First-principles data

r2SCAN meta-GGA gives intermetallic CaFe₂Al₃ (Cmcm) a minimum Fe–Al interatomic distance of 2.48 Å and a minimum Ca–Al interatomic distance of 3.11 Å.

r2SCAN+rVV10 gives C5H6AuCl2N11 (P-1) a 1s-projected electron count per H site in the occupied bands of 0.6, an occupied H 1s band centre relative to the VBM of -5.46 eV, a 3p-projected electron count per Cl site in the occupied bands of 5.0 and an occupied Cl 3p band centre relative to the VBM of -4.00 eV.

r2SCAN+rVV10 gives thallium cadmium chloride (Tl₆CdCl₈) (Fm-3m) an electron density-of-states effective mass of 0.34 m_0, a conduction band effective density of states N_c at 300 K of 4.9e+18 cm⁻³, a gap to the next-higher conduction band of 0.40 eV, a hole mass of 0.61 m_0, a valence-band density-of-states effective mass of 1.3 m_0 and a valence band effective density of states N_v at 300 K of 3.8e+19 cm⁻³.

r2SCAN meta-GGA gives intermetallic SrRuRh₂Ga₄ (R-3m) an imaginary part of the dielectric constant due to interband transitions at 0.5 eV of 23, an imaginary part of the dielectric constant due to interband transitions at 0.75 eV of 35, an imaginary part of the dielectric constant due to interband transitions at 1 eV of 21, an imaginary part of the dielectric constant due to interband transitions at 1.25 eV of 24, an imaginary part of the dielectric constant due to interband transitions at 1.5 eV of 20 and an imaginary part of the dielectric constant due to interband transitions at 2 eV of 19.

r2SCAN+rVV10 predicts that 1T-TiTe₂ (P-3m1) has a minimum Ti–Te interatomic distance of 2.77 Å.

r2SCAN meta-GGA predicts that Ta2VRu3 (Cmmm) has a modulus of the vanadium nuclear quadrupole coupling e²Qq/h of 0.954 MHz and a highest zero-field quadrupole resonance frequency of the V nuclei of 0.199 MHz.

r2SCAN meta-GGA predicts that lanthanum gold tin germanide (La₂Au₄SnGe₃) (P-4m2) has an average Bader charge of La of 1.65 e, an average Bader charge of Au of -0.93 e, an average Bader charge of Sn of 0.37 e and an average Bader charge of Ge of 0.01 e.

r2SCAN meta-GGA predicts that intermetallic W₂Ni₃Ir₄ (C2/m) has a volume-normalized absorption cross section of a small nanosphere in water (400–700 nm) of 7.7 μm²/μm³ and a volume-normalized absorption cross section of a small nanosphere in water (700–1350 nm) of 3.7 μm²/μm³.

r2SCAN meta-GGA predicts that terbium manganese silicide (TbMnSi) (P4/nmm) has a maximum atomic-sphere spin moment excluding 4f moments of 3.60 μB.

r2SCAN+rVV10 predicts that nickel gold telluride (NiAuTe₂) (R-3m) has a Fermi-level DOS including spin-orbit effects of 0.23 per eV per atom.

r2SCAN meta-GGA gives GaTi₄N₂S (P-6m2) a g(E_F) of 0.52 per eV per atom.

r2SCAN meta-GGA gives yttrium silicide (Y₃Si₂) (Immm) a R at λ = 450 nm of 45 %, a R at λ = 550 nm of 46 %, a R at λ = 633 nm of 47 % and a R at λ = 650 nm of 47 %.

r2SCAN meta-GGA gives praseodymium tantalum oxide (Pr₃TaO₇) (Cmcm) (remark: 4f levels left out) a calculated rate of change of the minimum vertical gap with the natural logarithm of volume of 2.79 eV and a hydrostatic bulk modulus of 132 GPa.

r2SCAN+rVV10 gives ordered W₀.₂₅Mo₀.₇₅S₂ (P-6m2) a bulk elastic modulus of 58 GPa.

r2SCAN meta-GGA predicts that NbVMn (Imma) has a bulk resistivity times mean free path along the axis where the product is largest of 24.7 ×10⁻¹⁶ Ω m².

r2SCAN meta-GGA gives potassium thallium fluoride (K₃TlF₆) (P2₁/c) a calculated minimum vertical band gap in the presence of SOC of 4.59 eV.

r2SCAN+U+rVV10 predicts that K3InCr2Cl9 (P-3m1) has a mean energy of the filled chromium 3d states measured from the Fermi level of -2.48 eV, a 3p-projected electron count per Cl site in the occupied bands of 5.6 and a mean energy of the filled chlorine 3p states measured from the Fermi level of -4.58 eV.

r2SCAN meta-GGA predicts that FeRh3 (P63/mmc) has a C11 of 409 GPa, a C12 of 164 GPa, a C13 of 150 GPa, a C33 of 447 GPa and a C44 of 78.1 GPa.

r2SCAN meta-GGA gives Sr₃MgSiN₄ (Pnna) a principal component of the electric field gradient at the magnesium site of -2.43 ×10²¹ V/m², an electric field gradient asymmetry η at the magnesium nucleus of 0.16, a modulus of the magnesium nuclear quadrupole coupling e²Qq/h of 11.7 MHz, a highest zero-field quadrupole resonance frequency of the Mg nuclei of 3.49 MHz, a principal component of the electric field gradient at the silicon site of -1.56 ×10²¹ V/m² and an electric field gradient asymmetry η at the silicon nucleus of 0.43.

r2SCAN meta-GGA gives Hf8Pd3In (P4/mmm) a Fermi-level DOS including spin-orbit effects of 0.62 per eV per atom.

r2SCAN meta-GGA predicts that calcium cobalt arsenide (CaCoAs) (P4/nmm) has a C11 of 141 GPa, a C12 of 24.7 GPa, a C13 of 41.4 GPa, a C33 of 98.3 GPa, a C44 of 49.2 GPa and a C66 of 59.9 GPa.

r2SCAN+rVV10 gives potassium barium thorium sulfide (K₂BaThS₄) (P2/m) an average Bader volume per K atom of 22.1 Å^3, an average Bader volume per Ba atom of 26.8 Å^3, an average Bader volume per Th atom of 21.6 Å^3 and an average Bader volume per S atom of 36.8 Å^3.

r2SCAN meta-GGA gives intermetallic ZrMoCr₄ (F-43m) a first-neighbor distance r(Cr–Cr) of 2.46 Å, a minimum Mo–Cr interatomic distance of 2.89 Å and a minimum Zr–Cr interatomic distance of 2.89 Å.

r2SCAN meta-GGA gives Ca2PaPuO8 (Cmmm) an average Bader charge of Ca of 1.63 e, an average Bader charge of Pa of 2.94 e, an average Bader charge of Pu of 2.77 e and an average Bader charge of O of -1.12 e.